Simulation summary

Ba2Ir2S3O in Pm, #6 by vdW-DF-cx → enthalpy of formation -1.34 eV/atom
HgAsP in R3m by MACE-MPA-0+D3(BJ) (machine-learned potential) → enthalpy of formation 0.10 eV/atom
Pd6MnNiS8 in P2/m, #10 by MACE-MPA-0 (machine-learned potential) → enthalpy of formation -0.39 eV/atom
Ti4IrCo in P4/mmm, #123 by r²SCAN → enthalpy of formation -0.53 eV/atom
K2PdSe2 in Cmc2_1, #36 by MACE-MPA-0 (machine-learned potential) → enthalpy of formation -0.90 eV/atom
HfTe4 in P4/mcc by GGA-PBEsol → enthalpy of formation -0.52 eV/atom
MgPt4Ni2Pd2 in Imm2, #44 by vdW-DF2 (remark: doubtful) → enthalpy of formation -0.25 eV/atom
Ba2MgO3 in C2/c, #15 by r2SCAN+D3(BJ)-ATM → enthalpy of formation -2.85 eV/atom